Calculated properties

r²SCAN on r²SCAN+rVV10 geometries gives a surface Cu atom (bonded to 9 Cu, and to C and W of the adsorbate; 0.1 Å above the adsorbate-free surface's top heavy atom; one of 2 alike) beside reacted W(CO)6 (split into C5O5W (on Cu) and CO (on Cu)) on clean Cu(111) (θ = 1.14 nm⁻²) (remark: other products may be lower) a ground-state partial charge on Cu from Bader analysis of 0.00 e and a net Bader charge of the core-ionized copper atom, core-hole charge included of 0.51 e.